First-principles data

Compound & Symmetry & Functional & Remark & Net moment [μB/atom] \\
\hline
BiO$_{8}$Sr$_{6}$ & Fm$\bar{3}$m & r²SCAN & the magnetic order is undecided & 0.04 \\